With r2SCAN, we obtain for Sr2Pt4Ga3As in P-4m2 a D(EF) of 0.36 per eV per atom.

Calculations on SnSr₂As₂ in P4/mbm with r²SCAN+rVV10 yield a D(EF) of 0.43 per eV per atom.

Calculations on SnTi₄Se₈ in R3̄m with r2SCAN yield a D(EF) of 0.49 per eV per atom.

With r2SCAN, we obtain for Ca2AuGa5 in Cmcm a D(EF) of 0.32 per eV per atom.